Simulation summary

Task: estimate the HSE06 result for Cu4Ge2Se3S3 [Pm, no. 6].
Answer: computed E_g 0.0 eV

Task: estimate the mBEEF result for LaRu2Zn2C [P4/mmm, no. 123].
Answer: heat of formation -0.3 eV/atom

Task: estimate the HSE06 result for RhCo2Cu2Al [Imm2].
Answer: DOS near E_F (about ±0.2 eV) 0.248 states/eV per atom, near-E_F spin polarization -8.06 % and maximum spin magnetic moment on a single atom 2.184 μB

Q: What does HSE06+D3 give for CH4N2Te [Pnma]?
A: The volume per atom is 14 Å^3/atom.

Q: What does r²SCAN give for CaYPd5AsP [P4mm, no. 99]?
A: The heat of formation is -0.9 eV/atom.

Task: estimate the HISS result for C20H16 [P-1, no. 2].
Answer: computed E_g 4.1 eV

Task: estimate the rVV10 result for C14H16Cl2N2O6 [P-1, no. 2] ((100) in-plane biaxial strain of -1.2%).
Answer: reciprocal of the direction-averaged inverse hole effective mass 4.709 m_0, total energy per atom referenced to zero strain 0.257 meV/atom and average of the two in-plane principal stresses (tension taken as positive) -0.341 GPa

Task: estimate the MS1 result for CrPt2 [I4/mmm, no. 139].
Answer: DOS near E_F (about ±0.4 eV) 0.562 states/eV per atom and maximum spin magnetic moment on a single atom 2.521 μB